Simulation summary

formula & case & theory & remark & result \\
\hline
reaction Ru(chd)(CO)3* → Ru(chd)(CO)2* + CO* on Al/Ru-terminated RuAl(110) & chd: 1,3-cyclohexadiene & rev-vdW-DF2 & this method missed its lab check; the barrier may be too low, as DFT didn't follow the whole path & activation barrier from the adsorbed reactant 0.24 eV; energy of the transition state relative to the gas-phase reactant -3.54 eV \\
CCHCHCO* → CCHCHC* + O* on Ir(100) & - & optB88-vdW//rev-vdW-DF2 & the same calculation in rev-vdW-DF2 missed its lab check & activation barrier from the adsorbed reactant 1.13 eV \\